PBE+D3(BJ) predicts that W2Mo2S7Se (Pm) (-0.5% biaxial strain in the (001) plane) has a hole mass (harmonic mean over directions) of 0.737 m_e, an energy relative to the unstrained cell of 0.889 meV/atom and a mean in-plane stress, positive in tension of -1.429 GPa.

rSCAN gives a 2D slab of tungsten molybdenum selenide WMoSe4 (+2% biaxial strain in its plane) (remark: doubtful) a hole mass (harmonic mean over directions) of 0.483 m_e.

LDA gives Mg6O5S (P2/m) (-0.75% uniaxial strain along [010]) (remark: doubtful) a hole mass (harmonic mean over directions) of 0.534 m_e.

GLLB-SC gives Zn2SSe (P-4m2) (+1.5% biaxial strain in the (110) plane, other dimensions held) a hole mass (harmonic mean over directions) of 0.354 m_e.

GGA-PBEsol gives the barium lead zirconium oxide BaPbZr2O6 (I4mm) (+0.8% biaxial strain in the (001) plane) (remark: doubtful) a hole mass (harmonic mean over directions) of 1.492 m_e.

mBJ predicts that cristobalite-like boron phosphate (-0.8% biaxial strain in the (001) plane) has a hole mass (harmonic mean over directions) of 4.508 m_e.

LDA+SOC gives Cd4S3Se (P-43m) (+2% uniaxial strain along [110]) a hole mass (harmonic mean over directions) of 0.172 m_e.

GLLB-SC gives zinc metasilicate (Imm2) a hole mass (harmonic mean over directions) of 1.093 m_e.

r2SCAN+D4 predicts that silver bifluoride (R-3m) (remark: doubtful) has a hole mass (harmonic mean over directions) of 6.364 m_e.

revTPSS gives HfSi3O8 (Cmmm) a hole mass (harmonic mean over directions) of 1.633 m_e.

LDA predicts that a sheet of BiSbI6 has a hole mass (harmonic mean over directions) of 2.508 m_e.

GGA-PBEsol predicts that the barium lead titanium oxide BaPbTi2O6 (Pm) (-1.5% biaxial strain in the (001) plane) has a hole mass (harmonic mean over directions) of 0.600 m_e, an energy relative to the unstrained cell of 5.882 meV/atom and a mean in-plane stress, positive in tension of -5.054 GPa.